First-principles data

Calculations on monoclinic Fe1 O6 Sr2 W1 in P21/c with r2SCAN+U yield a logarithmic volume derivative of the magnetic moment of -0.05 and a bulk modulus of 140 GPa.